## amorphous In-Ga-O with In:Ga = 1:5, O atom (bonded to 2 In and 2 Ga at 1.88 to 2.32 Å), defect-free quenched configuration #8
LAK on r2SCAN geometries results
remark: such values missed their lab check; a learned potential made the glass
oxygen-17 quadrupolar coupling C_Q: 1.82 MHz